| Compound | Space group | Functional | Remark | ΔE vs. competing phases [meV atom⁻¹] |
|---|---|---|---|---|
| Na<sub>2</sub>Tl<sub>5</sub>Ag<sub>3</sub>Mg<sub>2</sub>Hg<sub>2</sub>S<sub>14</sub> | No. 21 | r2SCAN | - | 32 |
| MgNi<sub>26</sub>Pd<sub>2</sub>In<sub>8</sub>Ga<sub>3</sub>N<sub>8</sub> | No. 6 | r2SCAN | - | 86 |
| Ca2Ag3AuZr2O8 | P2 | r2SCAN | with spin-orbit coupling | 36 |
| CsGaH<sub>3</sub> | No. 164 | r2SCAN | - | 32 |